Calculated properties

Compound & Space group & Case & Functional & Remark & Result \\
\hline
MgSc2GeO6 & P-3m1 & -0.8% biaxial strain in the (0001) plane & DFT (LDA) & - & volume 11 Å³/atom \\
Ti2Au3 & P4/nmm & - & MACE-MPA-0 (machine-learned potential) & without LO-TO splitting & highest zone-center phonon 247 cm-1 \\
Y$_2$CuGa & Fm$\bar{3}$m, cubic & - & DFT-r2SCAN & - & elastic constant C44 44.79 GPa; Poisson's ratio (Hill average) 0.271; longitudinal speed of sound in a polycrystal 4.642 km/s; transverse speed of sound in a polycrystal 2.601 km/s; elastic Debye temperature 307.6 K \\
Ba$_4$N$_2$HI & R$\bar{3}$m, rhombohedral & +0.75% uniaxial strain along [0001] & DFT-PBEsol & - & energy relative to the unstrained cell 0.245 meV/atom; uniaxial stress, positive in tension 0.393 GPa \\
InSbSSe$_2$ & P3m1, trigonal & +3% shear strain between [11-20] and [1-100] & r²SCAN+D3(BJ) & - & computed smallest direct gap 0.721 eV \\
HfZr3CN2 & Imm2 & - & MACE-MPA-0 (machine-learned potential) & - & bulk modulus 207 GPa \\
BaSr$_5$Zr$_6$O$_{18}$ & P$\bar{6}$m2, hexagonal & - & DFT-PBEsol & - & electron effective mass 0.64 m_e \\
PdCuSb$_2$ & P$\bar{3}$m1, trigonal & - & AM05 & - & formation energy -0.3 eV/atom \\